Calculated properties

formula	space group	system	method	cell volume per atom [Å³ per atom]
Ge1 Pb4 Sn1	P3̄m1	at 3 GPa	PET-OMAD-S (machine-learned potential)	34